- A-type lanthanum sesquioxide, yttrium-yttrium pair (Y_{La}–Y_{La}), charge +1, spin 1/2, about Cs symmetry, nucleus: La with 7 O at 2.36 to 2.69 Å, 2.64 Å from the atom with the most spin: DFT-HSE06 (remark: the isotropic part lacks core polarization) isotropic ¹³⁹La hyperfine coupling a -15.0 MHz, axial ¹³⁹La hyperfine coupling b (A∥ = a + 2b) -1.12 MHz